When the Ni_i defect in germanium (neutral, defect concentration 1 × 10²⁰ cm⁻³) is calculated with r2SCAN + T-matrix and Boltzmann transport (remark: this method missed its lab check; rough, as an atom is too loosely held to be harmonic), the mean phonon relaxation rate due to defect scattering at 0.5 THz is 0.015 ns⁻¹, the mean phonon relaxation rate due to defect scattering at 1 THz is 0.35 ns⁻¹, the mean phonon relaxation rate due to defect scattering at 1.5 THz is 26 ns⁻¹, the mean phonon relaxation rate due to defect scattering at 2 THz is 48 ns⁻¹, the mean phonon relaxation rate due to defect scattering at 3 THz is 72 ns⁻¹ and the mean phonon relaxation rate due to defect scattering at 4 THz is 28 ns⁻¹. We ran r2SCAN + T-matrix and Boltzmann transport on P on N's site in beta-Si3N4 (space group P63/m) (6h N site, charge +1, 1 unpaired electron, no free-carrier scattering, 1e20 defects/cm³) (remark: this method missed its lab check on dopants that give free carriers; the defect's scattering is probably a little low; leaves out scattering by the defect's spin or reorientation; this method makes the pure crystal's conductivity far too high) and found that its mean phonon relaxation rate due to defect scattering at 2 THz is 3.2 ns⁻¹, its mean phonon relaxation rate due to defect scattering at 3 THz is 310 ns⁻¹, its mean phonon relaxation rate due to defect scattering at 4 THz is 130 ns⁻¹, its mean phonon relaxation rate due to defect scattering at 6 THz is 93 ns⁻¹, its mean phonon relaxation rate due to defect scattering at 8 THz is 120 ns⁻¹ and its mean phonon relaxation rate due to defect scattering at 12 THz is 120 ns⁻¹. We ran r2SCAN + T-matrix and Boltzmann transport on the Cl_i defect in elemental silicon (defect charge +1, concentration 1e20 cm⁻³, carrier-phonon scattering not included) (remark: this method missed its lab check on dopants that give free carriers; rough, as an atom is too loosely held to be harmonic) and found that its mean phonon relaxation rate due to defect scattering at 1 THz is 0.13 ns⁻¹, its mean phonon relaxation rate due to defect scattering at 1.5 THz is 1.4 ns⁻¹, its mean phonon relaxation rate due to defect scattering at 2 THz is 1.4 ns⁻¹, its mean phonon relaxation rate due to defect scattering at 3 THz is 27 ns⁻¹, its mean phonon relaxation rate due to defect scattering at 4 THz is 89 ns⁻¹ and its mean phonon relaxation rate due to defect scattering at 6 THz is 76 ns⁻¹. When P on O's site in alpha-Al2O3 (space group R-3c) (neutral, 1 unpaired electron, 1e20 defects/cm³) is calculated with r2SCAN + T-matrix and Boltzmann transport (remark: this method missed its lab check; leaves out scattering by the defect's spin or reorientation), the mean phonon relaxation rate due to defect scattering at 2 THz is 1.2 ns⁻¹, the mean phonon relaxation rate due to defect scattering at 3 THz is 7.6 ns⁻¹, the mean phonon relaxation rate due to defect scattering at 4 THz is 39 ns⁻¹, the mean phonon relaxation rate due to defect scattering at 6 THz is 240 ns⁻¹, the mean phonon relaxation rate due to defect scattering at 8 THz is 190 ns⁻¹ and the mean phonon relaxation rate due to defect scattering at 12 THz is 190 ns⁻¹. We ran HSE06 (partly with r2SCAN force constants) + T-matrix and Boltzmann transport on a vacancy on P's site in zinc-blende InP (space group F-43m) (charge +3, no free-carrier scattering, 1e20 defects/cm³) (remark: the same calculation in r2SCAN missed its lab check on dopants that give free carriers; the defect's scattering is probably a little low; a lower structure may have been missed; this charge state may not be the stable one) and found that its mean phonon relaxation rate due to defect scattering at 0.5 THz is 0.37 ns⁻¹, its mean phonon relaxation rate due to defect scattering at 1 THz is 9.5 ns⁻¹, its mean phonon relaxation rate due to defect scattering at 1.5 THz is 86 ns⁻¹, its mean phonon relaxation rate due to defect scattering at 2 THz is 110 ns⁻¹ and its mean phonon relaxation rate due to defect scattering at 3 THz is 93 ns⁻¹. When the As_B defect in zinc-blende boron monophosphide (space group #216) (neutral, defect concentration 1 × 10²⁰ cm⁻³) is calculated with r2SCAN + T-matrix and Boltzmann transport (remark: this method missed its lab check; rough, as its electronic state depends on the k-points), the mean phonon relaxation rate due to defect scattering at 1.5 THz is 0.46 ns⁻¹, the mean phonon relaxation rate due to defect scattering at 2 THz is 2.0 ns⁻¹, the mean phonon relaxation rate due to defect scattering at 3 THz is 72 ns⁻¹, the mean phonon relaxation rate due to defect scattering at 4 THz is 270 ns⁻¹, the mean phonon relaxation rate due to defect scattering at 6 THz is 80 ns⁻¹ and the mean phonon relaxation rate due to defect scattering at 8 THz is 120 ns⁻¹. We ran PBEsol (partly with r2SCAN force constants) + T-matrix and Boltzmann transport on the Co_C defect in 4H-carborundum (4H, [Co_C(k)] = 1×10²⁰ cm⁻³, q = -1, Co atom relaxed off-site, akin to an interstitial–vacancy complex, electron–phonon scattering not included) (remark: the same calculation in r2SCAN missed its lab check on dopants that give free carriers; the defect's scattering is probably a little low; from a small supercell, whose images affect the defect strongly) and found that its mean phonon relaxation rate due to defect scattering at 2 THz is 1.4 ns⁻¹, its mean phonon relaxation rate due to defect scattering at 3 THz is 11 ns⁻¹, its mean phonon relaxation rate due to defect scattering at 4 THz is 97 ns⁻¹, its mean phonon relaxation rate due to defect scattering at 6 THz is 250 ns⁻¹, its mean phonon relaxation rate due to defect scattering at 8 THz is 170 ns⁻¹ and its mean phonon relaxation rate due to defect scattering at 12 THz is 180 ns⁻¹. When Gd on Ga's site in zinc-blende GaAs (space group F-43m) (neutral, 1e20 defects/cm³) is calculated with PBEsol (partly with r2SCAN force constants) + T-matrix and Boltzmann transport (remark: the same calculation in r2SCAN missed its lab check; from a small supercell, whose images affect the defect strongly), the mean phonon relaxation rate due to defect scattering at 0.5 THz is 0.36 ns⁻¹, the mean phonon relaxation rate due to defect scattering at 1 THz is 95 ns⁻¹, the mean phonon relaxation rate due to defect scattering at 1.5 THz is 66 ns⁻¹, the mean phonon relaxation rate due to defect scattering at 2 THz is 89 ns⁻¹, the mean phonon relaxation rate due to defect scattering at 3 THz is 52 ns⁻¹ and the mean phonon relaxation rate due to defect scattering at 4 THz is 8.9 ns⁻¹. We ran PBEsol (partly with r2SCAN force constants) + T-matrix and Boltzmann transport on a vacancy on In's site in bixbyite In2O3 (space group Ia-3) (S6-symmetric In site, charge -3, no free-carrier scattering, 1e20 defects/cm³) (remark: the same calculation in r2SCAN missed its lab check on dopants that give free carriers; the defect's scattering is probably a little low; a lower structure may have been missed; this charge state may not be the stable one) and found that its mean phonon relaxation rate due to defect scattering at 0.5 THz is 0.29 ns⁻¹, its mean phonon relaxation rate due to defect scattering at 1 THz is 5.0 ns⁻¹, its mean phonon relaxation rate due to defect scattering at 1.5 THz is 28 ns⁻¹, its mean phonon relaxation rate due to defect scattering at 2 THz is 64 ns⁻¹, its mean phonon relaxation rate due to defect scattering at 3 THz is 100 ns⁻¹ and its mean phonon relaxation rate due to defect scattering at 4 THz is 100 ns⁻¹. When the Sn_Ge defect in zinc-blende Ge0.5Si0.5 (space group #216) (ordered host, 1×10²⁰ defects per cm³ in charge state 0) is calculated with PBEsol (partly with r2SCAN force constants) + T-matrix and Boltzmann transport (remark: the same calculation in r2SCAN missed its lab check; the real, disordered material conducts heat much less well), the mean phonon relaxation rate due to defect scattering at 0.5 THz is 0.0061 ns⁻¹, the mean phonon relaxation rate due to defect scattering at 1 THz is 0.13 ns⁻¹, the mean phonon relaxation rate due to defect scattering at 1.5 THz is 1.3 ns⁻¹, the mean phonon relaxation rate due to defect scattering at 2 THz is 25 ns⁻¹, the mean phonon relaxation rate due to defect scattering at 3 THz is 36 ns⁻¹ and the mean phonon relaxation rate due to defect scattering at 4 THz is 30 ns⁻¹. We ran PBEsol (partly with r2SCAN force constants) + T-matrix and Boltzmann transport on the F_i defect in zinc-blende boron nitride (defect charge +1, concentration 1e20 cm⁻³, carrier-phonon scattering not included) (remark: the same calculation in r2SCAN missed its lab check on dopants that give free carriers; the defect's scattering is probably a little low; from a small supercell, whose images affect the defect strongly) and found that its mean phonon relaxation rate due to defect scattering at 3 THz is 0.20 ns⁻¹, its mean phonon relaxation rate due to defect scattering at 4 THz is 27 ns⁻¹, its mean phonon relaxation rate due to defect scattering at 6 THz is 3.3 ns⁻¹, its mean phonon relaxation rate due to defect scattering at 8 THz is 13 ns⁻¹, its mean phonon relaxation rate due to defect scattering at 12 THz is 75 ns⁻¹ and its mean phonon relaxation rate due to defect scattering at 16 THz is 85 ns⁻¹. We ran r2SCAN + T-matrix and Boltzmann transport on the Sb_Sn defect in cassiterite (stannic oxide) (defect charge +1, concentration 1e20 cm⁻³, carrier-phonon scattering not included) (remark: this method missed its lab check on dopants that give free carriers; the defect's scattering is probably a little low) and found that its mean phonon relaxation rate due to defect scattering at 1.5 THz is 0.054 ns⁻¹, its mean phonon relaxation rate due to defect scattering at 2 THz is 0.20 ns⁻¹, its mean phonon relaxation rate due to defect scattering at 3 THz is 2.6 ns⁻¹, its mean phonon relaxation rate due to defect scattering at 4 THz is 7.4 ns⁻¹, its mean phonon relaxation rate due to defect scattering at 6 THz is 18 ns⁻¹ and its mean phonon relaxation rate due to defect scattering at 8 THz is 48 ns⁻¹.